HSE06 ΔSCF on r2SCAN geometries run on amorphous mixed oxide of indium, gallium and zinc in the atomic proportions 1:2:1, In atom (neighbours O at 2.01, 2.18, 2.25, 2.49 and 2.58 Å; H at 1.82 Å; nearest metal In at 3.04 Å; 1.82 Å from the defect) at an O vacancy holding two H (charge 0; as two H on metals; the missing O was bonded to 3 In; nearest metals In at 2.1 Å, In at 2.1 Å, In at 2.1 Å, Ga at 3.2 Å and Zn at 3.7 Å) (remark: not checked against measurements; a learned potential made the glass) finished: In 3d chemical shift in binding energy, referenced to the average of all In sites in the defect-free film = 0.34 eV
r2SCAN run on (338)/[1-10] STGB in C11b WSi2 (remark: a lower structure may exist) finished: shortest silicon-silicon distance = 2.25 Å, minimum Si-W distance = 2.40 Å, shortest tungsten-tungsten distance = 2.67 Å